{"formula": "M'-lutetium tantalate", "sg": "#13", "case": "uniaxially strained by +1.5% along [010]", "xc": "PBE0@PBE", "calculated smallest direct gap [eV]": 7.120}
{"formula": "AlGaIn2N4", "sg": "#156", "xc": "GW (G0W0 from PBE)", "calculated smallest direct gap [eV]": 1.355}